First-principles data

aqueous [Zn(C3H6NO2)(H2O)4]⁺, octahedral, singlet, ligand bound by 1 amine N and 1 carboxyl O; ligand, in any protonation state: β-alaninate by ωB97M-V/SMD//B3LYP-D4 with no outer waters → Wiberg bond order between zinc and the coordinated carboxyl oxygen 0.14, Wiberg bond index between Zn and the amine N of the ligand 0.17, Zn–O_w Wiberg bond index (min) 0.09, highest Wiberg bond index (WBI) between Zn and a coordinated water molecule 0.10
[Zn(C₃H₅O₃)(H₂O)₅]⁺ in aqueous solution, octahedral, singlet, ligand bound by 1 carboxyl O, protonated at alcohol O; ligand, in any protonation state: L-lactate by ωB97M-V/SMD//B3LYP-D4 with no outer waters → Wiberg bond order between zinc and the coordinated carboxyl oxygen 0.14, Zn–O_w Wiberg bond index (min) 0.10, highest Wiberg bond index (WBI) between Zn and a coordinated water molecule 0.12
aqueous [Zn(C2H4NO2)(H2O)4]⁺, octahedral, singlet, ligand bound by 1 amine N and 1 carboxyl O; ligand, in any protonation state: glycinate by ωB97M-V/SMD//B3LYP-D4 with no outer waters → Wiberg bond order between zinc and the coordinated carboxyl oxygen 0.13, Wiberg bond index between Zn and the amine N of the ligand 0.16, Zn–O_w Wiberg bond index (min) 0.09, highest Wiberg bond index (WBI) between Zn and a coordinated water molecule 0.11